Within HSE06, MoMnAs (P-43m) is found to have a N(E) within ~0.4 eV of EF of 0.192 states/eV per atom. Au2GaPdSc4 (R-3m, No. 166) was studied in PBEsol, where its lowest ω_opt(Γ) (< 0 if imaginary) equals 36.75 cm-1. Within PET-OMat-S (machine-learned potential), RuCo4NiIn2 (R-3m) is found to have a bulk modulus K of 164 GPa. Within PBEsol, Al4Co2Cu3 (Pmmm, No. 47) is found to have a theoretical band gap of 0.00 eV. Within PBEsol, Ba2InSn (Cm, No. 8) (remark: doubtful: it relaxed to a cell whose proportions differ from the given one's by over 8%) is found to have a N(E) within ~0.2 eV of EF of 0.766 states/eV per atom and an average band velocity magnitude at EF of 3.285 10⁵ m/s. Within vdW-DF3-opt1, B5Ga3N5P3 (P3m1, No. 156) (remark: doubtful: it includes the strain energy of another functional's geometry) is found to have a formation enthalpy of -0.02 eV/atom. Within PBEsol, BiBr6CsSn (P-31c, No. 163) is found to have a CBM effective mass of 0.63 m0. Fe2MnSi3 (Cmmm, No. 65) was studied in HSE06 (remark: doubtful: it includes the strain energy of another functional's geometry), where its formation enthalpy equals 0.06 eV/atom.